DFT results

compound	case	functional	remark	segregation energy at the most stable site, relative to a substitutional site in bulk Mo (negative = favorable segregation) [eV]
V-doped Σ3 (111)[1-10] symmetric tilt grain boundary in bcc Mo	area per solute atom of 0.69 nm²	PBEsol	the same calculation in r2SCAN missed its lab check	0.00